Task: estimate the DFT (r2SCAN) result for Na₃Sr₂TaO₆ in C2/m.
Answer: low-frequency dielectric constant 13

Q: What does DFT (r2SCAN) give for TiAs₂O₇(010) surface in C2/c?
A: The surface energy is 0.8 J/m^2.

Task: estimate the DFT (r2SCAN) result for ZnAlSbTe in Pmn21.
Answer: formation energy -0.4 eV per atom

Task: estimate the DFT (r2SCAN) result for Hf₄C₃ in C2/c.
Answer: average surface energy of the equilibrium crystal shape 2.12 J/m^2, percentage area of the main crystallographic form in the equilibrium habit 59 %, flatness of the Wulff construction 1.025, elongation of the equilibrium crystal shape 1.01, Wadell sphericity of the Wulff polyhedron 0.84 and 5 nm particle formation energy -0.721 eV per atom

Q: What does DFT (r2SCAN) give for Ta₄Ir(211) surface in I4/m?
A: The surface energy is 2.9 J/m^2.

Task: estimate the DFT (r2SCAN) result for NaSrSb in Pnma.
Answer: shear elastic modulus 22 GPa and modulus of elasticity 53 GPa

Task: estimate the DFT (r2SCAN) result for Rb₃TlO₃(100) surface in P2₁/c.
Answer: ionization potential (IP) 2.9 eV

Q: What does DFT (r2SCAN) give for NaTaN₂ in R3̄m?
A: The mass density is 8.10 g/cm3, the energy above the convex hull of competing phases is -166 meV atom⁻¹ and the atomisation energy per atom is 5.77 eV per atom.